Computed values

Calculations on Ga₂ZnRhSc₄ (R3̄m, rhombohedral) with r²SCAN yield a PDOS(EF) of scandium 3d orbitals per eV per atom of Sc of 0.60, a PDOS(EF) of rhodium 4d orbitals per eV per atom of Rh of 0.56, a PDOS(EF) of zinc 3d orbitals per eV per atom of Zn of 0.013, a PDOS(EF) of gallium 4s orbitals per eV per atom of Ga of 0.030 and a PDOS(EF) of gallium 4p orbitals per eV per atom of Ga of 0.26.

Calculations on AlAu₄Zr₅ (P4/mmm, tetragonal) with r²SCAN yield a Drude plasma frequency of 5.04 eV, a Fermi-surface rms average of vF of 4.51 ×10⁵ m/s, a figure of merit ρ0λ of 9.77 ×10⁻¹⁶ Ω m², a plasma frequency along the direction where it is lowest of 3.40 eV, an ωp,max of 5.68 eV and a product of resistivity and electron mean free path along the most favourable axis of 7.67 ×10⁻¹⁶ Ω m².